First-principles data

* GaVTiC (space group P6̄m2): r2SCAN avg. Bader charge (Ti) 1.47 e, avg. Bader charge (V) 1.24 e, avg. Bader charge (Ga) -0.80 e, avg. Bader charge (C) -1.91 e
* C₇H₁₄ClN₁₀NdO₆ (space group P1̄): r2SCAN+rVV10 avg. Bader charge (Nd) 2.35 e, avg. Bader charge (C) 1.13 e, avg. Bader charge (O) -1.27 e, avg. Bader charge (N) -0.63 e, avg. Bader charge (H) 0.32 e, avg. Bader charge (Cl) -0.76 e
* AlNi₃Y₃ (space group Cmcm): r2SCAN avg. Bader charge (Y) 1.48 e, avg. Bader charge (Ni) -1.66 e, avg. Bader charge (Al) 0.54 e
* KNaCe2Se4 (space group P2/m): r2SCAN+rVV10 avg. Bader charge (K) 0.79 e, avg. Bader charge (Na) 0.87 e, avg. Bader charge (Ce) 1.81 e, avg. Bader charge (Se) -1.32 e
* CuIn (space group C2/m): r2SCAN avg. Bader charge (Cu) -0.23 e, avg. Bader charge (In) 0.23 e
* Ru₂ErSi₂ (space group I4/mmm): r2SCAN avg. Bader charge (Er) 1.74 e, avg. Bader charge (Ru) -1.16 e, avg. Bader charge (Si) 0.29 e
* CdHgGeSe₄ (space group I4̄): r2SCAN+rVV10 avg. Bader charge (Hg) 0.41 e, avg. Bader charge (Cd) 0.77 e, avg. Bader charge (Ge) 1.01 e, avg. Bader charge (Se) -0.55 e
* NiLa₃Si₃ (space group C2/m): r2SCAN avg. Bader charge (La) 1.25 e, avg. Bader charge (Ni) -0.78 e, avg. Bader charge (Si) -0.99 e
* Sn₂Cu₄Ba (space group I4/mcm): r2SCAN avg. Bader charge (Ba) 1.19 e, avg. Bader charge (Cu) -0.19 e, avg. Bader charge (Sn) -0.21 e
* GaAuSe₂ (space group C2): r2SCAN+rVV10 avg. Bader charge (Au) 0.01 e, avg. Bader charge (Ga) 1.06 e, avg. Bader charge (Se) -0.53 e
* CrFr₂Se₂ (space group Ibam): r2SCAN+rVV10 avg. Bader charge (Fr) 0.76 e, avg. Bader charge (Cr) 1.02 e, avg. Bader charge (Se) -1.27 e
* Zr4Al (space group I4/m): r2SCAN avg. Bader charge (Zr) 0.28 e, avg. Bader charge (Al) -1.11 e